Computed values

HSEsol predicts that the (100) surface of Ca6IrAg5 (Cmmm) (7.6 Å film) (remark: doubtful: it includes the strain energy of another functional's geometry) has a surface formation energy of 0.67 J/m².

HSE12+SOC predicts that BaSiS3 (No. 12) has an absorption edge at α = 10 μm⁻¹ of 4.834 eV, a reflectivity at 589 nm of 14.19 %, an optical constant n at 589 nm of 2.208, an imaginary part of the refractive index at 589 nm of 0.000, an optical constant n at 193 nm of 2.809 and an imaginary part of the refractive index at 193 nm of 1.008.

HSE06 hybrid DFT gives substitutional Ta on the Sc site in Y-Sc-Pd compound YScPd (No. 157) (1 of 9 replaced) an energy of substitution of 1.39 eV.

PBEsol+D3(BJ) gives In5P3Sb2 (Imm2) (remark: doubtful: it includes the strain energy of another functional's geometry) an E_form of -0.06 eV atom⁻¹.